Computed values

CrB-type ScGa by r2SCAN => ratio of the second-greatest to the greatest of the three principal plasma energies 0.91, share of sunlight that a flat surface absorbs 48 %, transmittance of daylight through a film 10 nm thick 36 %, plasmonic quality −ε1/ε2 at 633 nm 0.15, reflectance at 633 nm 51 %, contrast of the reflectance between polarisations at 633 nm 22 points
orthorhombic Ca₇Tl₂AlO₂ (Amm2) by r2SCAN => ratio of the second-greatest to the greatest of the three principal plasma energies 0.97, share of sunlight that a flat surface absorbs 57 %, plasmonic quality −ε1/ε2 at 1550 nm 0.00, reflectance at 1550 nm 34 %, contrast of the reflectance between polarisations at 1550 nm 9 points